Computed values

Q: What does SevenNet-0 (machine-learned potential) give for monoclinic Co₄HfZrSi₄ [C2/m, #12] (-1% uniaxial deformation along [100])?
A: The energy relative to the unstrained cell is 0.663 meV/atom and the uniaxial stress, positive in tension is -1.578 GPa.

Task: estimate the LDA result for monoclinic ordered Ga₀.₅Al₀.₅Sb [Cm, #8] (-0.8% uniaxial deformation along [001]).
Answer: energy relative to the unstrained cell 0.405 meV/atom and uniaxial stress, positive in tension -0.547 GPa